Ni$_2$Fe$_3$ (No. 166)
functional: DFT-PBE
density of states within about 0.2 eV of the Fermi energy: 1.094 states/eV per atom
spin polarisation near the Fermi level: -65.91 %
maximum spin magnetic moment on a single atom: 2.649 μ_B
experiment: Fe0.6Ni0.4 (alloy, Fm-3m): ordered moment 2.44 μB (polycrystal, for Fe, 298 K, disordered, neutron scattering)

InBiMnTe$_4$ (No. 160), two-dimensional (2D) nanosheet, 2 ML
functional: DFT (LDA)
density of states within about 0.2 eV of the Fermi energy: 0.335 states/eV per atom
spin polarisation near the Fermi level: 22.34 %
maximum spin magnetic moment on a single atom: 4.517 μ_B

As2BrHf2I (#25), 2D sheet, 2 layers
functional: PBE+D3(BJ)
density of states within about 0.2 eV of the Fermi energy: 0.092 states/eV per atom

ordered TiNiGe$_{0.5}$Si$_{0.5}$(010) slab (No. 11), d$_{slab}$ = 7.3 Å
functional: DFT (LDA)
density of states within about 0.2 eV of the Fermi energy: 1.038 states/eV per atom

rock-salt niobium carbide(001) slab, d$_{slab}$ = 17.9 Å
functional: PW91
density of states within about 0.2 eV of the Fermi energy: 0.393 states/eV per atom

bcc iron(001) slab, d$_{slab}$ = 14.2 Å
functional: DFT-PBEsol
density of states within about 0.2 eV of the Fermi energy: 1.127 states/eV per atom
spin polarisation near the Fermi level: -0.43 %
maximum spin magnetic moment on a single atom: 2.884 μ_B

ordered W$_{0.5}$Mo$_{0.5}$N(100) slab (No. 58), d$_{slab}$ = 7.3 Å
functional: DFT-PBEsol
density of states within about 0.2 eV of the Fermi energy: 0.414 states/eV per atom

Pb$_4$Pt (No. 68)
functional: optB88-vdW
density of states within about 0.2 eV of the Fermi energy: 0.478 states/eV per atom

NiNbSi (No. 216)
functional: DFT (r2SCAN)
density of states within about 0.2 eV of the Fermi energy: 0.870 states/eV per atom
mean magnitude of the group velocity on the Fermi surface: 3.312 10⁵ m/s

WC-type molybdenum phosphide(11$\bar{2}$0) slab, d$_{slab}$ = 8.1 Å
functional: DFT (LDA)
density of states within about 0.2 eV of the Fermi energy: 0.960 states/eV per atom

B2 nickel monoaluminide(110) slab, d$_{slab}$ = 18.2 Å
functional: DFT (LDA)
density of states within about 0.2 eV of the Fermi energy: 0.452 states/eV per atom

MoZrCN (No. 156)
functional: DFT (LDA)
density of states within about 0.2 eV of the Fermi energy: 0.377 states/eV per atom
mean magnitude of the group velocity on the Fermi surface: 3.766 10⁵ m/s
G$_{Hill}$: 160.7 GPa
VRH-averaged elastic modulus E: 411.6 GPa
elastic stiffness coefficient c$_{11}$: 523.9 GPa
elastic stiffness coefficient c$_{12}$: 220.6 GPa

NiCoHfSi$_2$ (No. 119)
functional: DFT-PBEsol
density of states within about 0.2 eV of the Fermi energy: 0.639 states/eV per atom
spin polarisation near the Fermi level: 1.85 %
maximum spin magnetic moment on a single atom: 0.462 μ_B

AgCoAs$_2$(11$\bar{2}$0) slab (No. 164), d$_{slab}$ = 5.7 Å
functional: DFT (LDA)
density of states within about 0.2 eV of the Fermi energy: 0.850 states/eV per atom

Ca2ZnSn (Amm2), (010) surface, 4.4 Å film
functional: DFT (LDA)
remark: doubtful
density of states within about 0.2 eV of the Fermi energy: 0.230 states/eV per atom

ordered SnSSe$_{0.5}$Te$_{0.5}$ (No. 8), two-dimensional (2D) nanosheet, 2 ML
functional: r2SCAN+D3(BJ)
density of states within about 0.2 eV of the Fermi energy: 0.212 states/eV per atom